| formula | symmetry | system | method | lowest zone-center optical phonon frequency (negative if imaginary) [cm⁻¹] |
|---|---|---|---|---|
| B3NP2 | Imm2 | +3% biaxial strain in the (100) plane, other dimensions held | PBEsol | 291.5 |
| Hf2Si2SeS | P4mm | +1% uniaxial strain along [001] | PBE | 93.19 |
| Zr2V2WRe | C2/m | - | PET-OMAD-S (machine-learned potential) | 134.6 |
| orthorhombic zinc metasilicate | Pnma | - | MACE-MPA-0 (machine-learned potential) | 125.2 |